## NaCaMoF6 in P-31c
HSE06 results
computed minimum direct band gap: 4.57 eV

## AgAsOF4 in P2_1/c
r2SCAN results
formation enthalpy: -1.82 eV/atom

## BaMgS2 in P4/nmm
r²SCAN+rVV10 results
computed energy gap: 2.37 eV

## Ba2LaPaAs4 in P2/m
r²SCAN+rVV10 results
average Ba Bader charge: 1.32 e
average La Bader charge: 1.67 e
average Pa Bader charge: 1.92 e
average As Bader charge: -1.56 e

## TlSeO4 in R32
r2SCAN results
electron DOS mass mde: 0.73 m_0
CB effective density of states at 300 K: 1.6e+19 per cm³
energy difference between the first and second conduction bands: 2.59 eV
hole effective mass mh*: 5.6 m_0
mh* (DOS): 11 m_0
Nv at 300 K: 8.7e+20 per cm³

## MnSiTe3 in R-3
r²SCAN+rVV10 results
(ρλ)_max (worst transport axis): 55.1 ×10⁻¹⁶ Ω m²
degree of transport spin polarisation: 100 %

## CaPd4Zn2Al in R-3m
r2SCAN results
distance between the nearest palladium and aluminum atoms: 2.42 angstrom
distance between the nearest palladium and zinc atoms: 2.56 angstrom
distance between the nearest calcium and palladium atoms: 3.00 angstrom

## PbPtO2 in Imma
r²SCAN shifted to the HSE06 gap results
static refractive index n(0): 2.97
high-frequency dielectric constant: 8.85
real part of the complex refractive index at 589 nm: 3.26
optical anisotropy Δn in the long-wavelength limit: 0.132
optical anisotropy Δn (589 nm): 0.525
direct-transition absorption onset at α = 1 × 10⁴ cm⁻¹: 0.93 eV

## Rb2AgPSe4 in P-1
r²SCAN+rVV10 results
electron effective mass m*: 0.57 m_0

## Ac2O2(O2) in C2/m
r2SCAN results
O–O nearest-neighbor distance: 1.49 angstrom
distance between the nearest actinium and oxygen atoms: 2.50 angstrom

## Hf2NbGa2 in P4/mbm
r2SCAN results
mean Hf Bader volume: 15.6 Å3
mean Nb Bader volume: 20.4 Å3
mean Ga Bader volume: 20.1 Å3

## AgS2IO8 in C2/m
r²SCAN+rVV10 results
EFG tensor eigenvalue Vzz for Ag: -9.26 ×10²¹ V/m²
asymmetry parameter of the electric field gradient at Ag: 0.14
EFG tensor eigenvalue Vzz for S: -5.21 ×10²¹ V/m²
asymmetry parameter of the electric field gradient at S: 0.42
abs(CQ) for S: 8.74 MHz
highest nuclear quadrupole resonance frequency of sulfur: 4.50 MHz

## LaMg3P3 in R-3
r2SCAN results
abs(CQ) for Mg: 3.64 MHz
highest nuclear quadrupole resonance frequency of magnesium: 1.05 MHz
EFG tensor eigenvalue Vzz for P: -1.40 ×10²¹ V/m²
asymmetry parameter of the electric field gradient at P: 0.99

## NaCuMgF6 in P312
r2SCAN results
electron mass m* in the basal (ab) plane: 34 m_0

## CsRbZrF6 in P-31c
r2SCAN results
effective mass of holes in the a–b plane: 22 m_0
hole mass parallel to the c-axis: 22 m_0

## InSbSe in Cm
r²SCAN+rVV10 results
shear modulus G: 19.8 GPa
elastic modulus: 49.6 GPa
ν: 0.25
volumetric mass density: 5.93 g/cm3
bulk modulus B: 31.0 GPa
universal anisotropy index A^U: 1.2